Calculated properties

Q: What does hybrid DFT (HSE06) give for CrNb2Zr (#65)?
A: The D(E) averaged from about 0.4 eV below to about 0.4 eV above EF is 0.762 states/eV per atom.

Q: What does r²SCAN+rVV10 give for the neutral point defect Vac_Fe (next to 4 Fe and 8 Pd) in Fe3Pd5 (#65) (32-atom cell)?
A: The D(E) averaged from about 0.4 eV below to about 0.4 eV above EF is 0.667 states/eV per atom, the near-EF spin polarization is -59.20 %, the total spin magnetic moment of the cell is 43.34 μB and the maximum atom-resolved spin moment is 3.501 μB.

Q: What does r²SCAN+rVV10 give for Ge4NiPdZr2 (#6)?
A: The D(E) averaged from about 0.4 eV below to about 0.4 eV above EF is 0.358 states/eV per atom.

Task: estimate the GAM result for 9R-BaRuO3 (R-3m).
Answer: D(E) averaged from about 0.4 eV below to about 0.4 eV above EF 0.635 states/eV per atom

Q: What does HISS give for the neutral point defect Va_Cr (site 1 of 3) in Cr3GaV4 (#123) (32-atom cell)?
A: The D(E) averaged from about 0.4 eV below to about 0.4 eV above EF is 0.415 states/eV per atom.

Q: What does r²SCAN+SOC give for Mo substituting for W (next to 4 Ta and 4 W) in Ta2W5 (R-3m) (1 in 20)?
A: The D(E) averaged from about 0.4 eV below to about 0.4 eV above EF is 0.396 states/eV per atom.

Q: What does hybrid DFT (HSE06) give for the point defect Zn_Pt in GePtSc (#62) (1 in 8)?
A: The D(E) averaged from about 0.4 eV below to about 0.4 eV above EF is 0.282 states/eV per atom.

Q: What does hybrid DFT (HSE06) give for Ga4Ir3PtSr2 (#115)?
A: The D(E) averaged from about 0.4 eV below to about 0.4 eV above EF is 0.294 states/eV per atom.